According to MACE-MPA-0+D3(BJ) (machine-learned potential), MoSeTe (P-3m1) has a ΔHf of -0.46 eV atom⁻¹.
According to r2SCAN, Sr3ZrNb2O9 (P-3m1) has a ΔHf of -3.23 eV atom⁻¹.